{"formula": "reaction hfac* → CHC(CF3)O* + CF3CO* on Rh(211)", "case": "hfac: hexafluoroacetylacetonate", "xc": "rev-vdW-DF2", "remark": "this method missed its lab check", "barrier height from the adsorbed reactant to the transition state [eV]": 0.82}
{"formula": "the reaction CHCCHCCHCO* → CHCCHCCH* + CO* on Ru(0001)", "xc": "r2SCAN+rVV10//rev-vdW-DF2", "remark": "the same calculation in rev-vdW-DF2 missed its lab check", "barrier height from the adsorbed reactant to the transition state [eV]": 1.10}
{"formula": "the reaction NHN* → N2* + H* on Mo/N-terminated β-Mo2N(001)", "xc": "RPBE//rev-vdW-DF2", "barrier height from the adsorbed reactant to the transition state [eV]": 0.94}
{"formula": "the reaction Mo((CH3)3CN)2* → Mo(CH3C(CH2)(CH3)N)((CH3)3CN)* + H* on Mo(321)", "xc": "optB88-vdW//rev-vdW-DF2", "remark": "the same calculation in rev-vdW-DF2 missed its lab check", "barrier height from the adsorbed reactant to the transition state [eV]": 0.55}
{"formula": "the reaction (EtCp)* → cyclo[C(CHCH3)CHCHCHCH]* + H* on Al/Ir-terminated IrAl(110)", "xc": "rev-vdW-DF2", "remark": "this method missed its lab check", "barrier height from the adsorbed reactant to the transition state [eV]": 0.23}
{"formula": "the reaction AlBrCl3* → AlCl3* + Br* on Al-terminated Al3Ta(110)", "xc": "RPBE//rev-vdW-DF2", "barrier height from the adsorbed reactant to the transition state [eV]": 0.01}
{"formula": "SiHCH3(a) → CH3(a) + SiH(a), CoSi(100), Co/Si termination", "xc": "optB88-vdW//rev-vdW-DF2", "remark": "the same calculation in rev-vdW-DF2 missed its lab check", "barrier height from the adsorbed reactant to the transition state [eV]": 0.96}
{"formula": "N-transfer step from adsorbed CH3C(C)N to the Co(0001) surface, CH3C(C)N* → CH3CC* + N*", "xc": "rev-vdW-DF2", "remark": "this method missed its lab check", "barrier height from the adsorbed reactant to the transition state [eV]": 0.92}
{"formula": "elementary step SiCl2N(CH3)2* + * → SiClN(CH3)2* + Cl* on tetragonal MoSi2(112) with Si termination", "xc": "RPBE//rev-vdW-DF2", "barrier height from the adsorbed reactant to the transition state [eV]": 0.17}
{"formula": "cyclo[CH(SiI2)CHCHCHCH](ads) → cyclo[CH(SiI)CHCHCHCH](ads) + I(ads) on the mixed Ru/Si-terminated (110) surface of CsCl-structured RuSi", "xc": "optB88-vdW//rev-vdW-DF2", "remark": "the same calculation in rev-vdW-DF2 missed its lab check", "barrier height from the adsorbed reactant to the transition state [eV]": 0.25}
{"formula": "H-transfer step from adsorbed CH2CHCHCH2 to the Ir(211) surface, CH2CHCHCH2* → CH2CHCCH2* + H*", "xc": "RPBE//rev-vdW-DF2", "barrier height from the adsorbed reactant to the transition state [eV]": 1.00, "energy of the activated complex relative to the reactant in the gas phase [eV]": -1.25}
{"formula": "reaction Al(CH3)2Cl* → Al(CH3)Cl* + CH3* on Al-terminated θ-CuAl2(001) precovered with 15.7 Al per nm²", "case": "1.46 nm² of surface per periodic cell", "xc": "rev-vdW-DF2", "remark": "this method missed its lab check on clean surfaces' barriers", "barrier height from the adsorbed reactant to the transition state [eV]": 0.20, "energy of the activated complex relative to the reactant in the gas phase [eV]": -0.99, "change in transition-state energy from the clean surface, with both energies relative to the gas [eV]": -0.01}